{"formula": "N impurity at the hcp Ru (10-11)[1-210] symmetric tilt GB", "case": "solute coverage 1.52 atoms/nm²", "xc": "RPBE", "remark": "the same calculation in r2SCAN missed its lab check", "segregation energy from its most stable site in bulk Ru (negative if bound) (most stable site) [eV]": -0.63}